DFT results

AlFeGe (P4$_{2}$/mmc, No. 131), cobalt-on-iron substitution, 1-in-8 replacement | SOGGA | density of states within about 0.4 eV of the Fermi energy 0.679 states/eV per atom
MAX-phase GaTa$_{2}$C, lead-on-tantalum substitution, 1-in-16 replacement | HSEsol | density of states within about 0.4 eV of the Fermi energy 0.298 states/eV per atom
Sn$_{2}$Zn$_{2}$La$_{3}$ (Immm, No. 71), neutral tin interstitial, 35 atoms per supercell | r2SCAN (remark: doubtful: a label or description may not fit the structure that was computed) | density of states within about 0.4 eV of the Fermi energy 0.675 states/eV per atom
SnCuAg$_{2}$Te$_{4}$ (I-42m, No. 121) | LDA | density of states within about 0.4 eV of the Fermi energy 0.447 states/eV per atom
AlNiCoFe (F-43m, No. 216), iridium-on-cobalt substitution, 1-in-8 replacement | HSE12s | density of states within about 0.4 eV of the Fermi energy 0.119 states/eV per atom | spin polarisation of the electronic states near the Fermi level 70.18 % | net spin magnetic moment per cell 48 μ_B | maximum atom-resolved spin moment 3.683 μ_B
PdPt$_{2}$Ti$_{2}$ (P4/mbm, No. 127) | PBEsol | density of states within about 0.4 eV of the Fermi energy 0.745 states/eV per atom
CrNb$_{5}$CN$_{5}$ (Pm, No. 6), antimony-on-niobium substitution (site 5 of 5), 1-in-10 replacement | HSE06 (remark: not the ground state) | density of states within about 0.4 eV of the Fermi energy 0.229 states/eV per atom | spin polarisation of the electronic states near the Fermi level 2.89 % | net spin magnetic moment per cell 6.318 μ_B | maximum atom-resolved spin moment 3.038 μ_B
ZnRh$_{3}$Ca$_{2}$ (R-3m, No. 166) | HSE12s | density of states within about 0.4 eV of the Fermi energy 0.415 states/eV per atom
Mo$_{2}$NbTi (P4/mmm, No. 123), silver-on-molybdenum substitution, 1-in-16 replacement | r2SCAN-L | density of states within about 0.4 eV of the Fermi energy 1.099 states/eV per atom
CuAg$_{3}$Ba$_{4}$ (Pmm2, No. 25) | HSE06 | density of states within about 0.4 eV of the Fermi energy 0.627 states/eV per atom
PdNi$_{4}$Ir$_{4}$ (I4/mmm, No. 139) | r2SCAN+rVV10 | density of states within about 0.4 eV of the Fermi energy 1.067 states/eV per atom | spin polarisation of the electronic states near the Fermi level -16.40 % | maximum atom-resolved spin moment 0.783 μ_B | enthalpy of mixing ΔH$_{mix}$ from the I4/mmm end members Ir$_{4}$Ni$_{5}$ and Ir$_{4}$Pd$_{5}$ 15.03 meV/atom
Ca2Pd9Sb4 (P-3m1) | PBEsol | density of states within about 0.4 eV of the Fermi energy 0.470 states/eV per atom
L21 GaMnCo$_{2}$, titanium-on-gallium substitution, 1-in-8 replacement | r2SCAN (remark: doubtful) | density of states within about 0.4 eV of the Fermi energy 0.739 states/eV per atom | spin polarisation of the electronic states near the Fermi level 4.11 % | net spin magnetic moment per cell 35.95 μ_B | maximum atom-resolved spin moment 3.154 μ_B
Sr2Mg6Zn3 (P31m), neutral Mg vacancy (8-fold site), 33-atom cell | r2SCAN | density of states within about 0.4 eV of the Fermi energy 0.579 states/eV per atom
ZnPt$_{9}$Sc$_{2}$ (P4/mmm, No. 123), neutral hydrogen interstitial, 24 atoms per supercell | r2SCAN+SOC | density of states within about 0.4 eV of the Fermi energy 0.592 states/eV per atom
ordered Hf$_{2}$Ge$_{0.5}$Si$_{0.5}$ (I422, No. 97) | vdW-DF-C09 | density of states within about 0.4 eV of the Fermi energy 0.457 states/eV per atom
Rh2Cu2Zn3 (R-3m), Ru substituting for Rh, 12.5% Ru | optPBE-vdW | density of states within about 0.4 eV of the Fermi energy 0.536 states/eV per atom
Ti3NbAl12 (Im-3m) | N12-SX | density of states within about 0.4 eV of the Fermi energy 0.460 states/eV per atom
Sn$_{3}$Pd$_{12}$Ta (P4/mmm, No. 123), antimony-on-tin substitution (site 2 of 2), 1-in-6 replacement | r2SCAN | density of states within about 0.4 eV of the Fermi energy 0.331 states/eV per atom
HgMgSrBaN (Pmmm, No. 47) | r2SCAN | density of states within about 0.4 eV of the Fermi energy 0.609 states/eV per atom | highest Γ-point phonon frequency of the simulation cell 557.7 cm-1
AlGa$_{4}$Pd$_{3}$Y$_{2}$ (P-4m2, No. 115), neutral gallium-site vacancy (site 1 of 3), 30 atoms per supercell | PBEsol (remark: doubtful: it relaxed to a cell whose proportions differ from the given one's by over 8%) | density of states within about 0.4 eV of the Fermi energy 0.487 states/eV per atom
A15 IrNb$_{3}$, rhenium-on-niobium substitution, 1-in-24 replacement | r2SCAN | density of states within about 0.4 eV of the Fermi energy 0.721 states/eV per atom
WHfSi (Pnma, No. 62), iridium-on-tungsten substitution, 1-in-8 replacement | LDA | density of states within about 0.4 eV of the Fermi energy 0.487 states/eV per atom
Al (Fm-3m) | r2SCAN+SOC | density of states within about 0.4 eV of the Fermi energy 0.357 states/eV per atom
ordered Ba$_{0.5}$Sr$_{0.5}$ (P6$_{3}$/mmc, No. 194) | r2SCAN | density of states within about 0.4 eV of the Fermi energy 1.481 states/eV per atom
Sn$_{4}$NiPd (P2$_{1}$/c, No. 14) | r2SCAN | density of states within about 0.4 eV of the Fermi energy 0.347 states/eV per atom
Bi3SeS3 (P21/m), N substituting for Se, 1 in 4 | PBEsol | density of states within about 0.4 eV of the Fermi energy 0.168 states/eV per atom
GeSi$_{7}$C$_{7}$Sn (Cm, No. 8) | optB88-vdW | density of states within about 0.4 eV of the Fermi energy 0.075 states/eV per atom
ordered Hf$_{0.5}$Zr$_{0.5}$Au (P4mm, No. 99), neutral hafnium-on-zirconium antisite, 32 atoms per supercell | r2SCAN | density of states within about 0.4 eV of the Fermi energy 0.478 states/eV per atom
Mg4Sc3Ag (P4/mmm) | HISS | density of states within about 0.4 eV of the Fermi energy 0.552 states/eV per atom
Sn$_{3}$Au$_{8}$Ba$_{3}$ (C2/m, No. 12), copper-on-gold substitution (8-fold site), dopant: Cu, 12.5% | HSE06 | density of states within about 0.4 eV of the Fermi energy 0.362 states/eV per atom
Ba3Mg6Pt3AgAu2 (Fmm2) | HSE06 | density of states within about 0.4 eV of the Fermi energy 0.368 states/eV per atom | enthalpy of mixing ΔH$_{mix}$ from the I4mm end members BaMg$_{2}$PtAu and BaMg$_{2}$PtAg 0.111 meV/atom